compound & case & theory & remark & result \\
\hline
a-HfO$_2$ at 6.7 OH nm⁻² with surface-bound O-Ru(C$_6$H$_6$)(chd·H)* from the Ru(C$_6$H$_6$)(chd) + O-H* step that moves H onto chd & reaction Ru(C6H6)(chd·H)* + H2 → RuH(C6H6)* + chd·H2, surface cell area 1.19 nm², p = 10 Pa & transition-state theory on ωB97M-V//r2SCAN+rVV10 & not checked against measurements; a lower path may exist; one patch of a glass that a learned potential made; other bonds change too & Arrhenius activation energy of the reaction from the adsorbed state (250 °C) 0.69 eV; log10 of the rate constant of the reaction from the adsorbed state in s⁻¹ (250 °C) 4.4; log10 of the reverse rate constant in s⁻¹ (250 °C) 9.9; log10 of the reaction probability per collision (250 °C) -7.9 \\
Si0.5Ge0.5(100)-(2×1), with one H on each dimer atom & reaction Ge-H* + SiCl4 → Ge-Cl* + SiHCl3, 1.22 nm² cell, gas at 10 Pa & transition-state theory on rev-vdW-DF2//r2SCAN+rVV10 & this method missed its lab check on sticking probabilities; one random arrangement of the alloy & Arrhenius activation energy of the reaction from the adsorbed state (250 °C) 1.36 eV; log10 of the rate constant of the reaction from the adsorbed state in s⁻¹ (250 °C) -1.0; log10 of the reverse rate constant in s⁻¹ (250 °C) -1.3; log10 of the reaction probability per collision (250 °C) -14.8 \\
bare ruthenium(0001) & reaction C6H9* + H2 → BuCCH + H* at a full inhibitor layer of 1-hexyne (bound by BuCCH → C6H9* + ½ H2; 6.3 per nm²), surface cell area 1.57 nm², p = 10 Pa & transition-state theory on optB88-vdW//r2SCAN+rVV10 & r2SCAN+rVV10 missed its lab check on layers' densities and losses; a higher saddle may lie on the way; a lower path may exist & Arrhenius activation energy of the reaction from the adsorbed state (250 °C) 1.42 eV; log10 of the rate constant of the reaction from the adsorbed state in s⁻¹ (250 °C) -4.0; log10 of the reverse rate constant in s⁻¹ (250 °C) 0.2; log10 of the reaction probability per collision (250 °C) -15.8 \\
bare copper(111) & reaction HfCp(NMe2)3 → C11H22HfN3* + H* (by C-H scission; HfCp(NMe2)3 = (cyclopentadienyl)tris(dimethylamido)hafnium) at a full inhibitor layer of octylphosphonic acid (bound by OctPO3H2 → PC8H18O3* + ½ H2; 5.4 per nm²), surface cell area 1.48 nm², p = 10 Pa & transition-state theory on optB88-vdW//r2SCAN+rVV10 & not checked against measurements; a surface atom is drawn up, over an unknown barrier; from a constrained structure, not a true saddle; its electronic state is in doubt; with estimated vibrations & Arrhenius activation energy of the reaction from the adsorbed state (250 °C) 4.18 eV; log10 of the rate constant of the reaction from the adsorbed state in s⁻¹ (250 °C) -27.5; log10 of the reaction probability per collision (250 °C) -40.2 \\
disordered RuO2 layer on Ru(0001), with 3.8 OH per nm² (a model of ruthenium's native oxide), carrying the product of O-H* + MoF6 → O-MoF5* + HF & reaction MoF5* + H2 → MoHF4* + HF, surface cell area 1.57 nm², p = 10 Pa & transition-state theory on r2SCAN+rVV10 & not checked against measurements; one patch of a glass that a learned potential made; the precursor's own reaction is doubtful & Arrhenius activation energy of the reaction from the adsorbed state (250 °C) 1.43 eV; log10 of the prefactor of the reaction from the adsorbed state in s⁻¹ (250 °C) 11.1; log10 of the rate constant of the reaction from the adsorbed state in s⁻¹ (250 °C) -2.7; log10 of the reaction probability per collision (250 °C) -15.7 \\
bare platinum(111) & reaction MoO2(acac)2 → C10H13MoO6* + H* (by C-H scission; MoO2(acac)2 = bis(acetylacetonato)dioxomolybdenum), surface cell area 1.67 nm², p = 10 Pa & transition-state theory on rev-vdW-DF2//r2SCAN+rVV10 & this method missed its lab check on sticking probabilities; its electronic state is in doubt & Arrhenius activation energy of the reaction from the adsorbed state (250 °C) 0.66 eV; log10 of the rate constant of the reaction from the adsorbed state in s⁻¹ (250 °C) 9.0; log10 of the reverse rate constant in s⁻¹ (250 °C) 3.3; log10 of the reaction probability per collision (250 °C) 0.0 \\
bare W(110) & reaction Ru(EtCp)2 → C14H17Ru* + H* (by C-H scission; Ru(EtCp)2 = bis(ethylcyclopentadienyl)ruthenium) at a full inhibitor layer of butanethiol (bound by BuSH → C4H9S* + ½ H2; 6.1 per nm²), less one molecule per cell,, 1.48 nm² cell, gas at 10 Pa & transition-state theory on r2SCAN+rVV10 & not checked against measurements; an unconfirmed saddle; the reference layer relaxed to a lower form; with estimated vibrations & Arrhenius activation energy of the reaction from the adsorbed state (250 °C) 1.23 eV; log10 of the prefactor of the reaction from the adsorbed state in s⁻¹ (250 °C) 12.6; log10 of the rate constant of the reaction from the adsorbed state in s⁻¹ (250 °C) 0.8; log10 of the reverse rate constant in s⁻¹ (250 °C) 8.1; log10 of the reaction probability per collision (250 °C) -12.9 \\
Si(100)-(2×1):NH$_2$,H (one pair per dimer, NH$_2$ confined to one side of the dimer row) & reaction Si-H* + RuO4 → Si-(RuO4·H)*, surface cell area 1.18 nm², p = 10 Pa & transition-state theory on rev-vdW-DF2//r2SCAN+rVV10 & this method missed its lab check on sticking probabilities; a lower path may exist; a lower, reacted state exists; an electron probably moves on adsorption & Arrhenius activation energy of the reaction from the adsorbed state (250 °C) 0.06 eV; log10 of the rate constant of the reaction from the adsorbed state in s⁻¹ (250 °C) 11.4 \\
methylated amorphous SiO2 (a model of SiOCH), with 2.8 Si-CH3 and 1.4 OH per nm², carrying the product of O-H* + Mo(C6H6)2 → O-Mo(C6H6)(C6H6·H)* & reaction Mo(C6H6)(C6H6·H)* + H2 → Mo(C6H6·H)(H2)* + C6H6 (with the co-reactant's H-H bond parted), surface cell area 1.45 nm², p = 10 Pa & transition-state theory on ωB97M-V//r2SCAN+rVV10 & not checked against measurements; a lower path may exist; one patch of a glass that a learned potential made; the slab may have a lower form & Arrhenius activation energy of the reaction from the adsorbed state (250 °C) 0.92 eV; log10 of the rate constant of the reaction from the adsorbed state in s⁻¹ (250 °C) 2.3; log10 of the reaction probability per collision (250 °C) -10.4 \\
a-Si$_2$N$_2$O with NH$_2$, OH and NH surface densities of 1.7, 3.4 and 3.4 nm⁻² & reaction O-H* + Mo(PhEt)2 → O-Mo(PhEt)(PhEt·H)* (Mo(PhEt)2 = bis(ethylbenzene)molybdenum), surface cell area 1.18 nm², p = 10 Pa & transition-state theory on r2SCAN+rVV10 & this method missed its lab check on sticking probabilities; a higher saddle may lie on the way; a lower path may exist; an unconfirmed saddle; from a constrained structure, not a true saddle; its edge-sharing tetrahedra may be unusually reactive; one patch of a glass that a learned potential made; the slab has a lower form & Arrhenius activation energy of the reaction from the adsorbed state (250 °C) 1.32 eV; log10 of the prefactor of the reaction from the adsorbed state in s⁻¹ (250 °C) 11.9; log10 of the rate constant of the reaction from the adsorbed state in s⁻¹ (250 °C) -0.8; log10 of the reverse rate constant in s⁻¹ (250 °C) 7.5; log10 of the forward rate per site in s⁻¹, ignoring the reverse reaction (250 °C) -6.6 \\
non-crystalline Al$_2$O$_3$ with 7.2 surface OH groups per square nanometer & reaction O-H* + MoO2Cl2 → O-MoO2Cl* + HCl at a full inhibitor layer of butylsilane (bound by SiH3(nBu) + H* → SiC4H11* + H2; 2.7 per nm²), surface cell area 1.11 nm², p = 10 Pa & transition-state theory on optB88-vdW//r2SCAN+rVV10 & not checked against measurements; one patch of a glass that a learned potential made; the slab has a lower form; with estimated vibrations & Arrhenius activation energy of the reaction from the adsorbed state (400 °C) 0.39 eV; log10 of the rate constant of the reaction from the adsorbed state in s⁻¹ (400 °C) 10.3; log10 of the reverse rate constant in s⁻¹ (400 °C) 10.3; Arrhenius activation energy of desorption of the gaseous product (400 °C) 0.43 eV; log10 of the rate constant of desorption of the gaseous product in s⁻¹ (400 °C) 12.7; log10 of the reaction probability per collision (400 °C) -1.7 \\
non-crystalline TiO$_2$ with 4.1 surface OH groups per square nanometer & reaction Ru(cymene)(chd) → Ru(cymene)* + chd (Ru(cymene)(chd) = (1,3-cyclohexadiene)(p-cymene)ruthenium), surface cell area 1.46 nm², p = 10 Pa & transition-state theory on rev-vdW-DF2//r2SCAN+rVV10 & this method missed its lab check on sticking probabilities; a higher saddle may lie on the way; a lower path may exist; a spin crossing wasn't calculated; one patch of a glass that a learned potential made; the saddle covers only part of the step & Arrhenius activation energy of the reaction from the adsorbed state (250 °C) 1.94 eV; log10 of the rate constant of the reaction from the adsorbed state in s⁻¹ (250 °C) -4.9; log10 of the reverse rate constant in s⁻¹ (250 °C) 8.0; log10 of the reaction probability per collision (250 °C) -13.9 \\